## Ta2CuPtPd12 (space group I4/mmm)
r2SCAN+SOC results
mean density of states in a window of roughly ±0.4 eV centred on EF: 0.620 states/eV per atom

## orthorhombic GaSi3Ti4Zn4Zr4 (space group I222, no. 23)
PET-MAD-S 1.6 (machine-learned potential) results
formation energy: -0.47 eV per atom

## hexagonal CaO3Ru (space group P6_322, no. 182)
LDA results
formation energy: -2.17 eV per atom

## Sr5Se4Te (space group I4/m), Sb substituting for Se, 1 in 16
optB88-vdW results
remark: doubtful: differences from other cells or methods may come from unequal k-meshes, smearings or other settings
highest spin magnetic moment among all atomic sites: 0.251 Bohr magnetons

## tetragonal Mg2ScY3 (space group P4/mmm, no. 123)
r²SCAN results
mean density of states in a window of roughly ±0.4 eV centred on EF: 1.252 states/eV per atom

## monoclinic CHf8N7 (space group P2/m, no. 10), neutral Hf vacancy defect (site 4 of 4), 32-atom supercell
HSE results
mean density of states in a window of roughly ±0.4 eV centred on EF: 0.196 states/eV per atom

## ScGa3Al3N7 (space group Cm), Zn substituting for Al (site 2 of 3), 1 in 9
r²SCAN results
a-axis length: 10.55 Å
unit cell dimension b: 3.191 Å
lattice parameter c: 9.549 Å
average nearest-neighbor distance at the 4-coordinate dopant site: 2.028 Å
relative change in volume per atom: 0.716 %

## tetragonal InV2 (space group I4/mmm, no. 139), (110) surface plane, 4.5-Å-thick slab
HSE results
work function Φ: 4.50 eV

## monoclinic AgCu4Ni4Sn3 (space group Cm, no. 8), substitutional Bi impurity at the Sn site (next to 2 Ag, 6 Cu and 4 Ni), substitution level 1/9
HSE results
mean density of states in a window of roughly ±0.4 eV centred on EF: 0.320 states/eV per atom

## orthorhombic BaGa2Mg5 (space group Immm, no. 71), neutral Mg vacancy defect (9-fold site), 32-atom simulation cell, with respect to the elemental phases
SCAN results
remark: doubtful: it includes the strain energy of another functional's geometry
E_f: 1.36 eV

## zinc-blende InP (space group F-43m, no. 216), neutral P vacancy defect, In-rich limit, 32-atom supercell
r²SCAN results
E_f: 2.43 eV

## tetragonal Pt3Rh2 (space group I4/mmm, no. 139), (110) surface plane, 3.9-Å-thick slab
r²SCAN results
work function Φ: 5.67 eV